Relaxed structures from a DFT study of the reaction GaCl3(g) → GaCl2* + Cl* (dissociative adsorption; GaCl2 goes to the N rest atom and Cl to the Al adatom) at an adatom and the nearest rest atom (bare Al and bare N) on clean AlN(000-1)-2×2 with Al adatoms

They can include metastable forms and reference structures, such as a clean host or a free molecule. Learned potentials proposed many of the starting structures, and made any amorphous part.

A slab (Al51Cl3GaH18N51), relaxed in r2SCAN+rVV10 with the first 45 atoms held:
124
Lattice="10.7519 0 0 -5.3759 9.3114 0 0 0 27.5" pbc="T T F"
H 0.842 0.057 6
H 2.317 0.795 6
H 7.594 2.252 6
H 6.218 3.161 6
H 7.692 3.899 6
H 2.218 5.356 6
H 0.842 6.265 6
H 2.317 7.003 6
H -3.158 8.459 6
N 1.792 0 6.337
N 7.168 3.104 6.337
N 1.792 6.208 6.337
H 7.168 0 6.707
H -0.896 1.552 6.707
H 4.48 1.552 6.707
H 1.792 3.104 6.707
H -0.896 4.656 6.707
H 4.48 4.656 6.707
H -3.584 6.208 6.707
H -0.896 7.76 6.707
H 4.48 7.76 6.707
Al 1.792 0 8.287
Al 7.168 0 8.287
Al -0.896 1.552 8.287
Al 4.48 1.552 8.287
Al 1.792 3.104 8.287
Al 7.168 3.104 8.287
Al -0.896 4.656 8.287
Al 4.48 4.656 8.287
Al -3.584 6.208 8.287
Al 1.792 6.208 8.287
Al -0.896 7.76 8.287
Al 4.48 7.76 8.287
N 3.584 0 8.875
N 8.96 0 8.875
N 0.896 1.552 8.875
N 6.272 1.552 8.875
N -1.792 3.104 8.875
N 3.584 3.104 8.875
N 0.896 4.656 8.875
N 6.272 4.656 8.875
N -1.792 6.208 8.875
N 3.584 6.208 8.875
N -4.48 7.76 8.875
N 0.896 7.76 8.875
Al 3.579 3.112 10.748
Al 0.895 1.55 10.752
Al 6.283 1.553 10.757
Al -1.792 3.105 10.77
Al 0.895 4.658 10.77
Al 6.274 4.656 10.752
Al -1.792 6.205 10.761
Al 3.582 6.209 10.77
Al -4.481 7.76 10.77
Al 0.898 7.756 10.752
Al -1.798 9.303 10.757
Al 3.586 9.31 10.761
N 4.481 1.55 11.316
N 1.787 0.011 11.387
N -0.884 1.553 11.381
N 1.786 3.093 11.384
N 7.161 3.113 11.387
N -0.895 4.654 11.37
N 4.492 4.655 11.384
N 1.787 6.217 11.385
N 7.161 6.198 11.381
N -0.883 7.762 11.384
N 4.481 7.758 11.37
N 1.784 9.302 11.384
Al 4.48 1.552 13.154
Al 1.769 0.018 13.273
Al -0.89 1.552 13.27
Al 1.769 3.086 13.27
Al 7.164 3.133 13.273
Al -0.896 4.655 13.255
Al 4.507 4.667 13.27
Al 1.789 6.213 13.273
Al 7.165 6.202 13.27
Al -0.869 7.749 13.27
Al 4.48 7.759 13.255
Al 1.788 9.282 13.27
N 3.599 0.026 13.8
N 8.952 0.009 13.831
N 6.242 1.552 13.8
N 3.599 3.078 13.799
N 8.952 3.094 13.832
N 0.908 4.653 13.831
N -1.796 6.219 13.831
N 3.58 6.195 13.832
N -4.467 7.761 13.831
N 0.882 1.552 14.018
N 6.279 4.668 14.018
N 0.903 7.748 14.018
Al 3.601 0.029 15.62
Al 6.238 1.551 15.62
Al 3.601 3.074 15.619
Al -1.755 3.185 15.703
Al 0.807 4.647 15.703
Al -1.74 6.135 15.702
Al 3.636 6.28 15.703
Al 6.183 7.768 15.703
Al 3.621 9.23 15.702
Al 0.87 1.552 16.014
Al 6.286 4.679 16.016
Al 0.909 7.736 16.014
N -0.896 4.656 16.234
N 4.48 7.759 16.234
N 4.48 1.552 16.339
N 7.2 0.11 16.403
N 7.2 2.993 16.404
N 1.872 3.187 16.403
N 4.368 4.628 16.404
N -1.008 7.787 16.404
N -3.504 9.228 16.403
N 9.689 1.552 16.49
N 1.876 6.062 16.491
N -3.5 6.352 16.491
Al 7.985 1.551 17.353
Al 2.728 4.587 17.353
Al -2.648 7.828 17.354
Ga 4.48 1.551 18.19
Cl 6.527 1.549 19.28
Cl 3.453 3.324 19.28
Cl -1.922 9.088 19.28
